Simulation summary

| Formula | Space group | System | Functional | Remark | Result | measured |
|---|---|---|---|---|---|---|
| MgHgZnTe3 | P3m1 | - | PBEsol | - | formation energy per atom -0.43 eV/atom | - |
| ScAuGe | #186 | under 10 GPa | PBE | doubtful | N(E) within ~0.2 eV of E_F 0.186 states/eV per atom | - |
| SrCd₂Sb₂ | #164 | - | PBEsol | without LO-TO splitting | maximum zone-center phonon frequency (no LO-TO splitting) 140 cm⁻¹ | - |
| hcp Y | P63/mmc | +1.5% biaxial strain in the (0001) plane | PET-OMat-S (machine-learned potential) | without LO-TO splitting | maximum zone-center phonon frequency (no LO-TO splitting) 150 cm⁻¹ | - |
| TiAl₂Ru₃ | #123 | - | r2SCAN+SOC | - | average volume per atom 13.7 Å³/atom | - |
| rutile tin dioxide | #136 | under 1.5 GPa | LDA | - | electron band mass 0.20 m0 | SnO2 (P42/mnm) at ambient pressure: electron mass = 0.3 m_e (density-of-states) |
| MgHgS2 | P-4m2 | - | SevenNet-l3i5 (machine-learned potential) | - | C44 20.52 GPa; ν_VRH 0.354; polycrystalline longitudinal sound velocity 3.716 km s⁻¹; transverse sound velocity v_t of the polycrystalline aggregate 1.765 km s⁻¹; Debye temperature from elastic wave velocities 202.0 K | - |
| HfPtSi | #216 | ε_biax = +1.5% in the (111) plane | SevenNet-l3i5 (machine-learned potential) | - | strain energy E_s 4.532 meV atom⁻¹; average in-plane stress (σ_xx + σ_yy)/2 (tensile > 0) 2.568 GPa | - |